DFT results

| Formula | Case | Functional | Remark | Spectral width of the emission at T = 0 K (h⁺ capture, initial q = 0) [eV] |
|---|---|---|---|---|
| m-HfO2 | F–H defect pair (F_{O}–H_{i}), O site in a shell of 3 Hf, mean radius 2.08 Å, charge states +1 and 0 with net moments of 1 μB and 0 μB respectively, the 0 state being metastable | DD-r2SCAN | one charge is never the lowest (negative U); a lower electronic state was found; the host also self-traps holes; such values missed their lab check | 0.49 |